First-principles data

compound & symmetry & theory & computed excess of the least direct gap over the band gap in TASK [eV] \\
\hline
CdZnP$_4$ (cadmium zinc phosphide) & Pc, no. 7 & TASK & 0.24 \\